compound; system; functional; remark; result
gaseous B(allyl)Cl2⁺; doublet, cation of: (allyl)dichloroborane; ωB97X-D3(BJ); -; zero-point energy 2.083 eV
gaseous PHBr; name: bromohydridophosphorus; ωB97X-D3(BJ); -; zero-point energy 0.231 eV
gaseous Te(SMe)2⁺; doublet, cation of: bis(methanethiolato)tellurium; ωB97X-D3(BJ); -; zero-point energy 2.156 eV
gaseous AsBr2⁺; singlet, cation of: arsenic dibromide; ωB97X-D3(BJ); -; zero-point energy 0.054 eV
gaseous Ag(CNMe)⁻; singlet, in loosely held pieces, anion of: (methyl isocyanide)silver; ωB97X-D3(BJ); -; "zero-point energy 1.243 eV; harmonic wavenumber of the lowest-frequency vibration 37 cm-1; highest normal-mode frequency (harmonic) 3196 cm-1"
gaseous CHF2Cl⁺; doublet, cation of: chlorodifluoromethane; ωB97X-D3(BJ); -; "zero-point energy 0.609 eV; harmonic wavenumber of the lowest-frequency vibration 129 cm-1; highest normal-mode frequency (harmonic) 3208 cm-1"
gaseous RuCl2; name: ruthenium dichloride; ωB97X-D3(BJ); -; zero-point energy 0.057 eV
gaseous AsH2(NMe2)⁺; doublet, cation of: (dimethylamino)arsine; ωB97X-D3(BJ); -; zero-point energy 2.664 eV
gaseous CuCl⁺; doublet, cation of: copper monochloride; ωB97X-D3(BJ); -; "zero-point energy 0.020 eV; harmonic vibrational wavenumber 329 cm-1"
gaseous Re(OMe); name: methoxorhenium; ωB97X-D3(BJ); -; "zero-point energy 1.125 eV; harmonic wavenumber of the lowest-frequency vibration 87 cm-1; highest normal-mode frequency (harmonic) 3128 cm-1"
gaseous HONO⁻; doublet, anion of: nitrous acid; ωB97X-D3(BJ); -; zero-point energy 0.476 eV
gaseous GaMe2I⁺; doublet, cation of: iododimethylgallium; ωB97X-D3(BJ); -; zero-point energy 1.988 eV
gaseous PtOBr2⁺; doublet, cation of: dibromooxoplatinum; ωB97X-D3(BJ); -; zero-point energy 0.121 eV
gaseous VOCl2⁺; singlet, cation of: dichlorooxovanadium; ωB97X-D3(BJ); -; zero-point energy 0.185 eV
gaseous Rh(cod)⁻; singlet, anion of: (1,5-cyclooctadiene)rhodium; ωB97X-D3(BJ); a ground state's spin is unsure; zero-point energy 4.866 eV
gaseous GeMe(OMe)⁺; doublet, cation of: methoxo(methyl)germanium; ωB97X-D3(BJ); -; zero-point energy 2.122 eV
gaseous HOF⁻; doublet, in loosely held pieces, anion of: hypofluorous acid; ωB97X-D3(BJ); -; zero-point energy 0.259 eV
gaseous WSCl3⁺; singlet, cation of: trichlorosulfidotungsten; ωB97X-D3(BJ); -; "zero-point energy 0.176 eV; harmonic wavenumber of the lowest-frequency vibration 126 cm-1; highest normal-mode frequency (harmonic) 646 cm-1"
gaseous Ni(CO)(N2)⁻; doublet, anion of: carbonyl(dinitrogen)nickel; ωB97X-D3(BJ); -; "zero-point energy 0.404 eV; harmonic wavenumber of the lowest-frequency vibration 71 cm-1; highest normal-mode frequency (harmonic) 2008 cm-1"
gaseous Rh(NH2)⁺; quartet, cation of: amidorhodium; ωB97X-D3(BJ); -; zero-point energy 0.652 eV
gaseous SnMe⁻; triplet, anion of: methyltin; ωB97X-D3(BJ); -; "zero-point energy 0.927 eV; harmonic wavenumber of the lowest-frequency vibration 438 cm-1; highest normal-mode frequency (harmonic) 3099 cm-1"
gaseous SnCl3(NHtBu); name: (tert-butylamido)trichlorotin; ωB97X-D3(BJ); -; zero-point energy 3.888 eV
gaseous InMe2⁻; singlet, anion of: dimethylindium; ωB97X-D3(BJ); -; zero-point energy 1.824 eV
gaseous Ti(O)H⁺; singlet, cation of: hydridooxotitanium; ωB97X-D3(BJ); -; zero-point energy 0.233 eV
gaseous BOI⁺; doublet, cation of: iodooxoboron; ωB97X-D3(BJ); -; zero-point energy 0.177 eV
gaseous Mo(NtBu)2Br⁺; singlet, cation of: bromobis(tert-butylimido)molybdenum; ωB97X-D3(BJ); -; zero-point energy 6.985 eV
gaseous CClI3⁺; doublet, rearranged, cation of: chlorotriiodomethane; ωB97X-D3(BJ); -; "zero-point energy 0.195 eV; harmonic wavenumber of the lowest-frequency vibration 93 cm-1; highest normal-mode frequency (harmonic) 845 cm-1"
gaseous HfCl3(OAc)⁻; doublet, anion of: (acetato)trichlorohafnium; ωB97X-D3(BJ); -; zero-point energy 1.484 eV
gaseous GaMe2⁻; singlet, anion of: dimethylgallium; ωB97X-D3(BJ); -; zero-point energy 1.844 eV
gaseous WCl5(C2H4)⁺; singlet, cation of: pentachloro(ethylene)tungsten; ωB97X-D3(BJ); -; zero-point energy 1.704 eV
gaseous Ru(PF3)3⁺; doublet, cation of: tris(trifluorophosphine)ruthenium; ωB97X-D3(BJ); -; zero-point energy 0.914 eV
gaseous ZnH(OSiMe3)⁺; doublet, cation of: hydrido(trimethylsiloxo)zinc; ωB97X-D3(BJ); -; zero-point energy 3.255 eV